Computed values

[v2-sregTM] CuBS2 [P21], -0.75% uniaxial strain along [001]: harmonic average of the effective mass of holes over crystal directions = 1.522 m0
[GLLB-SC] chalcopyrite-type CuPN2, biaxially strained by +1.6% in the (100) plane, cell otherwise fixed (remark: doubtful): harmonic average of the effective mass of holes over crystal directions = 1.824 m0
[mBEEF] cesium beryllium arsenide (CsBe4As3) [P4/mmm, #123], +1.5% strain applied along the [001] axis: harmonic average of the effective mass of holes over crystal directions = 0.290 m0, strain energy = 0.885 meV atom⁻¹, uniaxial stress (+ tensile, − compressive) = 1.045 GPa
[mBJ] LaAuO2 [Pnnm] (remark: doubtful): harmonic average of the effective mass of holes over crystal directions = 1.274 m0
[HLE17] CdSiN2 [I-42d], +2.4% biaxial strain in the (001) plane (remark: doubtful): harmonic average of the effective mass of holes over crystal directions = 1.538 m0
[r2SCAN+rVV10] C10H8N2S2 [P21/c]: harmonic average of the effective mass of holes over crystal directions = 1.208 m0
[PBEsol] rubidium magnesium sodium telluride (RbMgNaTe2) [I-4m2, #119]: harmonic average of the effective mass of holes over crystal directions = 0.768 m0
[r2SCAN] InAlN2 [Pmc21]: harmonic average of the effective mass of holes over crystal directions = 0.595 m0, Hill shear modulus = 86.05 GPa, Young's modulus (Voigt–Reuss–Hill average) = 221.5 GPa, Poisson's ratio from the Hill-averaged bulk and shear moduli = 0.287, theoretical Vickers hardness (Hv, empirical model) = 12.99 GPa
[mTASK] Sr2CN2Cl2 [P-3m1] (remark: doubtful): harmonic average of the effective mass of holes over crystal directions = 6.670 m0
[LDA] SrGe2I6 [C2/m, #12], (001) in-plane biaxial strain of -1% (remark: doubtful): harmonic average of the effective mass of holes over crystal directions = 0.845 m0
[r2SCAN] rutile SnO2 [P42/mnm, #136], biaxially strained by -2.25% in the (100) plane, cell otherwise fixed: harmonic average of the effective mass of holes over crystal directions = 1.463 m0, strain energy = 20.95 meV atom⁻¹, average of the two in-plane principal stresses (tension taken as positive) = -11.99 GPa
[r2SCAN] cesium bismuth telluride (CsBi4Te6) [C2/m, #12], (100) in-plane biaxial strain of +1%: harmonic average of the effective mass of holes over crystal directions = 0.247 m0, strain energy = 1.388 meV atom⁻¹, average of the two in-plane principal stresses (tension taken as positive) = 0.563 GPa
[LDA] CaN6 [Fddd], -1.2% biaxial strain in the (100) plane (remark: doubtful): harmonic average of the effective mass of holes over crystal directions = 4.410 m0
[PBEsol] lithium silver bismuth chloride (LiAg2BiCl6) [R3, #146] (remark: doubtful): harmonic average of the effective mass of holes over crystal directions = 1.968 m0
[r2SCAN] RaPtCl6 [R-3m] (remark: doubtful): harmonic average of the effective mass of holes over crystal directions = 2.797 m0
[PBEsol] ordered Mg0.5Cd0.5S [P3m1, #156], (10-10) in-plane biaxial strain of +1%: harmonic average of the effective mass of holes over crystal directions = 0.506 m0, strain energy = 1.095 meV atom⁻¹, average of the two in-plane principal stresses (tension taken as positive) = 0.778 GPa